Calculations on N1 Na1 O3 (R32, rhombohedral) (shear strain of +6.75% between the [1-100] and [0001] directions) with DFT-PBE yield a lowest optical phonon at the zone centre (negative if imaginary) of 44.29 cm⁻¹, a mean electronic relative permittivity of 2.200 and a long-wavelength refractive index (mean over directions) of 1.483. Experiment gives unstrained N1 Na1 O3 (nitratine, R-3c) a refractive index of 1.5 (at 589 nm, mean refractive index).

Calculations on an ultrathin sheet of Bi1 Sc1 Se2 Te1 with DFT-PBEsol yield an electron affinity of 5.13 eV.